DFT results

Task: estimate the DFT-PBEsol result for YInGa2N4 in I-4.
Answer: calculated band-gap energy 1.31 eV

Q: What does DFT-r2SCAN give for Cs2NaInBr5Cl in I4mm?
A: The conduction-band effective mass is 0.37 mₑ.

Task: estimate the DFT-HSE06 result for ZrWCoSi2 in I-4m2 (-1.5% isotropic strain within the (110) plane) (remark: without LO-TO splitting).
Answer: highest optical phonon frequency at Γ 543 cm⁻¹

Q: What does DFT-r2SCAN give for OsBiSb in Pmn2_1?
A: The lowest optical phonon frequency at Γ (imaginary shown as negative) is 69.71 cm⁻¹, the directionally averaged lattice thermal conductivity κL at room temperature is 15.58 W m⁻¹ K⁻¹ and the mean phonon thermal conductivity κph at room temperature, excluding phonon-isotope scattering is 15.77 W m⁻¹ K⁻¹.

Task: estimate the r2SCAN+D3(BJ)-ATM result for CaMg2H6 in P4/mmm (remark: without LO-TO splitting).
Answer: highest optical phonon frequency at Γ 1804 cm⁻¹

Q: What does DFT-PBEsol give for Hg2Zn2Se3Te in C2?
A: The calculated density is 6.978 g/cm^3, the mean NN distance is 2.520 angstrom, the unit-cell edge length a is 13.24 angstrom, the b is 5.998 angstrom, the cell parameter along the c axis is 6.005 angstrom and the β (conventional cell) is 116.5 °.

Task: estimate the DFT-HSE06 result for Ti2AlN in R-3m.
Answer: volume per atom 13.0 A^3/atom

Task: estimate the DFT-PBEsol result for Ag3RhCu6 in Pm.
Answer: mean interatomic distance between rhodium and its 12 nearest neighbouring atoms 2.712 angstrom and mean interatomic distance between silver and its 12 nearest neighbouring atoms 2.732 angstrom